Computed values

AuRu2Y5 (Fmmm, orthorhombic), Ar_i⁰ defect, 32-atom cell, chemical potentials of the pure elements by AM05 (remark: doubtful: it includes the strain energy of another functional's geometry) => formation energy 3.47 eV
Pt5PdSe12 (C2/m), As substituting for Se (site 4 of 4), 1 in 24 by r2SCAN+rVV10+SOC (remark: doubtful: it includes the strain energy of another functional's geometry) => substitution energy 0.46 eV